First-principles data

At the LDA level, the (10-10) surface of MgAu2Ga in P63/mmc (7.6 Å film) (remark: doubtful) shows a density of states N(E) averaged over approximately EF ± 0.2 eV of 0.342 states/eV per atom. At the PBEsol level, the (010) surface plane of AgCu5 in Amm2 (thickness t = 7.9 Å) shows a density of states N(E) averaged over approximately EF ± 0.2 eV of 0.352 states/eV per atom. According to r2SCAN, a (001)-oriented slab of Y3Sc2 (approximately 8 Å in thickness, {11-21}-oriented with respect to the parent hexagonal axes) has a density of states N(E) averaged over approximately EF ± 0.2 eV of 1.802 states/eV per atom. At the HLE17 level, a (110)-oriented slab of Hf3RuZn2 (thickness ≈ 9 Å) shows a density of states N(E) averaged over approximately EF ± 0.2 eV of 0.733 states/eV per atom. According to HISS, the (10-10) surface plane of Mn2Fe3Al4 in P-3m1 (thickness t = 7.1 Å) has a density of states N(E) averaged over approximately EF ± 0.2 eV of 0.252 states/eV per atom, a spin polarisation near the Fermi level of -13.19 % and a largest local spin magnetic moment μ_spin of 4.172 μB. At the r2SCAN level, the (11-20) surface of NiAs-type NbS in P63/mmc (6.5 Å film) shows a density of states N(E) averaged over approximately EF ± 0.2 eV of 0.664 states/eV per atom. According to vdW-DF-C09, the (001) surface plane of LaNiAu2 in Cmcm (thickness t = 3.7 Å) has a density of states N(E) averaged over approximately EF ± 0.2 eV of 0.783 states/eV per atom. At the r2SCAN level, the (110) surface plane of NbO-type WN (thickness t = 9.6 Å) shows a density of states N(E) averaged over approximately EF ± 0.2 eV of 0.421 states/eV per atom. According to PBEsol, the (001) surface plane of Mn in Cmcm (thickness t = 13.1 Å) (remark: doubtful) has a density of states N(E) averaged over approximately EF ± 0.2 eV of 1.379 states/eV per atom. At the HSE06 level, the (11-20) surface plane of SrNiCu2 in R3m (thickness t = 8.2 Å) shows a density of states N(E) averaged over approximately EF ± 0.2 eV of 0.295 states/eV per atom. At the HSE06 level, the (001) surface plane of BaCuSi in P213 (thickness t = 13.1 Å) shows a density of states N(E) averaged over approximately EF ± 0.2 eV of 0.465 states/eV per atom. According to PBEsol, the (010) surface plane of MoCr in Cmmm (thickness t = 10.7 Å) has a density of states N(E) averaged over approximately EF ± 0.2 eV of 0.962 states/eV per atom. At the PBEsol level, the (100) surface of PuOF in P4/nmm (9.8 Å film) (remark: doubtful) shows a density of states N(E) averaged over approximately EF ± 0.2 eV of 1.595 states/eV per atom and a spin polarisation near the Fermi level of 100 %. According to MVS, the (101) surface plane of SrRhGa in P4/nmm (thickness t = 15.0 Å) has a density of states N(E) averaged over approximately EF ± 0.2 eV of 0.446 states/eV per atom. According to r²SCAN+SOC, the (10-10) surface of PtAg5 in P-62m (4.3 Å film) has a density of states N(E) averaged over approximately EF ± 0.2 eV of 0.331 states/eV per atom. At the HSE06 level, the (10-10) surface of HfTiGe in P-62m (6.1 Å film) shows a density of states N(E) averaged over approximately EF ± 0.2 eV of 0.915 states/eV per atom. At the LDA level, Ti5Sb in Cmmm shows a density of states N(E) averaged over approximately EF ± 0.2 eV of 1.214 states/eV per atom. At the PBEsol level, the (100) surface plane of BaLaSi2 in Cmcm (thickness t = 9.1 Å) shows a density of states N(E) averaged over approximately EF ± 0.2 eV of 0.794 states/eV per atom. According to r²SCAN+rVV10, the (001) surface plane of Rh2ZnIn5 in P42/m (thickness t = 10.7 Å) has a density of states N(E) averaged over approximately EF ± 0.2 eV of 0.444 states/eV per atom. At the PBEsol level, the (100) surface plane of Sr2SnSb2 in P4/mbm (thickness t = 12.3 Å) (remark: doubtful) shows a density of states N(E) averaged over approximately EF ± 0.2 eV of 0.265 states/eV per atom. According to HSE06, the (101) surface of Ba2La4As3N2 in I4/mmm (9.5 Å film) has a density of states N(E) averaged over approximately EF ± 0.2 eV of 0.454 states/eV per atom. According to HSE06, the (100) surface plane of Hf2IrSi2 in Immm (thickness t = 7.5 Å) has a density of states N(E) averaged over approximately EF ± 0.2 eV of 0.525 states/eV per atom. At the PBEsol level, the (10-10) surface plane of Co2PtTe6 in P-31m (thickness t = 11.6 Å) shows a density of states N(E) averaged over approximately EF ± 0.2 eV of 0.631 states/eV per atom. At the r2SCAN level, the (100) surface plane of Ir3Ni in I4/mmm (thickness t = 5.6 Å) shows a density of states N(E) averaged over approximately EF ± 0.2 eV of 1.397 states/eV per atom.